With DFT-PBE, we obtain for HfTiTaNbN4 (#10) (remark: doubtful: it includes the strain energy of another functional's geometry) a formation enthalpy of -1.30 eV per atom.